Calculated properties

Calculations on a Ga atom (with a share of the trapped electrons; neighbours O at 1.86, 1.88 and 2.01 Å; nearest metal In at 2.70 Å; 1.6 Å from the defect) at an O vacancy (charge 0; the missing O was bonded to 1 In and 2 Ga; nearest metals Ga at 1.6 Å, In at 1.6 Å, Ga at 2.7 Å, Ga at 3.0 Å and In at 3.2 Å) in indium gallium oxide (amorphous, 1 In per 1 Ga) with HSE06 ΔSCF on r2SCAN geometries (remark: not checked against measurements; a learned potential made the glass) yield a Ga 2p BE shift vs. mean Ga BE of the defect-free film of -1.11 eV.